r2SCAN+rVV10 predicts that Ga₂NP (Cm) has an enthalpy of formation of -0.35 eV/atom.
r2SCAN+rVV10 predicts that Mn₂FePtNiPd₇ (Cm) (remark: doubtful: it includes the strain energy of another functional's geometry) has an enthalpy of formation of -0.31 eV/atom.
PET-OMat-S (machine-learned potential) predicts that Ti₃Ru₂NiGa₂Al (Amm2) has an enthalpy of formation of -0.55 eV/atom.
hybrid DFT (HSE06) gives BaScAu (P4/nmm) (remark: doubtful: it includes the strain energy of another functional's geometry) an enthalpy of formation of -0.48 eV/atom.
r2SCAN+D3(BJ) predicts that Mo2ReS4Se2 (Cm) has an enthalpy of formation of -0.73 eV/atom.
DFT (r2SCAN) gives Na₃Sr₂CaSb₂Bi (Amm2) (remark: doubtful: it includes the strain energy of another functional's geometry) an enthalpy of formation of -0.97 eV/atom.
rVV10 predicts that a 2D sheet of SnPt₃S₂Se₆ (Pm) (layer count 1) has an enthalpy of formation of -0.26 eV/atom.
DFT (PBEsol) predicts that VMo₃ (Fm-3m) has an enthalpy of formation of -0.10 eV/atom.
MACE-MPA-0 (machine-learned potential) gives Cu₃ScIn₂O₆ (C2/m) an enthalpy of formation of -1.67 eV/atom.
DFT (LDA) predicts that ZnGaNO (Pmc2₁) (remark: doubtful: it includes the strain energy of another functional's geometry) has an enthalpy of formation of -1.16 eV/atom.
DFT (LDA) gives Ag₃Cu₇ (P4mm) (remark: doubtful: it includes the strain energy of another functional's geometry) an enthalpy of formation of 0.07 eV/atom.
PET-MAD-S 1.6 (machine-learned potential) predicts that a sheet of Sc3CF3 (R-3) (1 layer) (remark: doubtful: it includes the strain energy of another functional's geometry) has an enthalpy of formation of -2.68 eV/atom.